Computed values

compound, system, method, remark, result
"clean (010)-oriented NiSi surface (Pnma convention, b shorter than a and c)", "surface Ni atom (bonded to 6 Si, and to Ru of the adsorbate; 1.2 Å below the adsorbate-free surface's top heavy atom) beside intact adsorbed RuO4, coverage 0.89 per nm²", RPBE ΔSCF on r2SCAN+rVV10 geometries, "its lab check passed, but had no case like this; the thin slab distorts; the surface is metastable, as it has a lower form; partly dissociated, with a bond stretched by over 18%; its calibration, in a metal, may not carry over; at best metastable, as a reacted form is lower", Ni 2p3/2 core-level binding energy relative to EF (calibrated against one experimental peak) 853.16 eV
bare NiAl(110), "surface Ni atom (bonded to 6 Al and 3 Ni, and to C of the adsorbate; 0.1 Å below the adsorbate-free surface's top heavy atom) beside intact adsorbed HCHO, coverage 1.08 per nm²", r2SCAN ΔSCF on r2SCAN+rVV10 geometries, "its lab check passed, but had no case like this", "Ni 2p3/2 core-level binding energy relative to EF (calibrated against one experimental peak) 853.04 eV; Ni 2p3/2 BE shift from the substrate signal 0.17 eV; initial-state component of the Ni 2p3/2 binding energy shift with respect to the substrate line 0.10 eV; Ni 2p3/2 XPS shift due to final-state effects, measured from the substrate's own peak 0.07 eV"